At the DFT (r2SCAN) level, CaIn2Sb in P4/mmm, no. 123 shows an energy of formation of -0.49 eV per atom.

At the optPBE-vdW level, NiAg2Sn4 in C2/m, no. 12 shows an energy of formation of -0.04 eV per atom.

At the DFT (r2SCAN) level, Pt5AlGe in P4/mmm, no. 123 shows an energy of formation of -0.60 eV per atom.

At the TPSS level, Al2STe2 in Imm2, no. 44 shows an energy of formation of -0.62 eV per atom.

At the DFT (PBEsol) level, CuBiO2 in Immm, no. 71 shows an energy of formation of -0.91 eV per atom.

According to WC, Zr4TiC4 in I4/m, no. 87 (remark: doubtful: it includes the strain energy of another functional's geometry) has an energy of formation of -0.85 eV per atom.

According to DFT (r2SCAN), TiV3Mn4 in Fmmm (remark: doubtful: it includes the strain energy of another functional's geometry) has an energy of formation of -0.15 eV per atom.

At the AM05 level, Ba3In2O6 in I4/mmm, no. 139 (remark: doubtful: it includes the strain energy of another functional's geometry) shows an energy of formation of -2.10 eV per atom.

According to DFT (LDA), AgH4C2N3Te2 in P21/c (remark: doubtful: it includes the strain energy of another functional's geometry) has an energy of formation of -0.06 eV per atom.

At the hybrid DFT (HSE06) level, stannite-type Ag2ZnGeS4 (remark: doubtful: it includes the strain energy of another functional's geometry) shows an energy of formation of -0.45 eV per atom. In experiments on Ag2ZnGeS4 (phase not stated), the formation enthalpy is -448.9 kJ/mol (298.15 K, from equilibrium with GeS, Ge and ZnS, extrapolated from about 500 K, EMF of galvanic cells).

According to DFT (PBEsol), NaBa2PtO6 in P4/mmm, no. 123 has an energy of formation of -1.34 eV per atom.

According to r2SCAN+SOC, RuPd3Ir2Si3 in Cm has an energy of formation of -0.49 eV per atom.

At the DFT (r2SCAN) level, Zr4Co4AlSn in C2/m shows an energy of formation of -0.36 eV per atom.

At the PET-MAD-S 1.6 (machine-learned potential) level, Mg5Ag6Al in Immm, no. 71 shows an energy of formation of -0.20 eV per atom.

At the SevenNet-0 (machine-learned potential) level, AgCuHgSnTe4 in I-4 shows an energy of formation of -0.19 eV per atom.

At the SevenNet-0 (machine-learned potential) level, TiTaMo4 in F-43m shows an energy of formation of -0.12 eV per atom.

According to RPA@r2SCAN, CrCo2B4 in Immm, no. 71 has an energy of formation of -0.32 eV per atom.

At the PET-MAD-S 1.6 (machine-learned potential) level, InB4N3P2 in R3m, no. 160 shows an energy of formation of -0.17 eV per atom.

According to N12, VSn3S2Se6 in P3m1, no. 156 (remark: doubtful: it includes the strain energy of another functional's geometry) has an energy of formation of -0.35 eV per atom.

According to RPA@r2SCAN, LiHfNO in Pmmn, no. 59 (remark: doubtful: it includes the strain energy of another functional's geometry) has an energy of formation of -2.32 eV per atom.

At the MS-PBEl level, Sc3ZrIn2C2 in P-3m1, no. 164 (remark: doubtful: it includes the strain energy of another functional's geometry) shows an energy of formation of -0.65 eV per atom.

At the DFT (r2SCAN) level, MgGeTe2 in P4/mmm, no. 123 shows an energy of formation of -0.49 eV per atom.

According to hybrid DFT (HSE06), MnCu2Ga in P4/mmm (remark: not the ground state; doubtful: it includes the strain energy of another functional's geometry) has an energy of formation of -0.08 eV per atom.

According to DFT (PBEsol), Ru3Rh3Al2 in Pmmm, no. 47 has an energy of formation of -0.21 eV per atom.

At the MS2 level, MgAuB4 in P6/mmm, no. 191 shows an energy of formation of 0.22 eV per atom.

At the RPA@r2SCAN level, Rb2CdTiO4 in I-4, no. 82 shows an energy of formation of -2.22 eV per atom.

According to r2SCAN+rVV10, ordered MoSe0.25Te1.75 in P3m1, no. 156 has an energy of formation of -0.35 eV per atom.

At the MACE-MPA-0 (machine-learned potential) level, In3Ga3P2Sb3As in P1, no. 1 shows an energy of formation of -0.19 eV per atom.

According to DFT (LDA), NiCu2Al4 in Cmmm, no. 65 has an energy of formation of -0.36 eV per atom.

According to RPA@PBEsol, Al2NiCu2 in I4/mmm (remark: doubtful: it includes the strain energy of another functional's geometry) has an energy of formation of -0.37 eV per atom.

At the PET-MAD-S 1.6 (machine-learned potential) level, Cd4PbS5 in R3m, no. 160 shows an energy of formation of -0.74 eV per atom.

According to DFT (PBEsol), Nd2MnReSn2 in P-4m2, no. 115 has an energy of formation of -0.16 eV per atom.